Computed values

three-N-backbonded Ga dangling bond plus SH near the interface between SiO2 and the polar faces of GaN, depth 0.6 Å in the GaN, Ga-polar (0001) face against SiO2, interface 1
functional: DFT-r2SCAN
remark: one site in one model; the passivant also bonds to other atoms; its depth differs with its charge; this method missed its lab check
S-H bond length, charge state 0: 1.345 Å
harmonic S-H stretching-mode wavenumber (q = 0): 2649 cm-1
anharmonic S-H stretch vibration wavenumber, q = 0: 2550 cm-1
harmonic ω(S-D) at charge state 0: 1902 cm-1
anharmonically corrected S-D stretch wavenumber for charge state 0: 1851 cm-1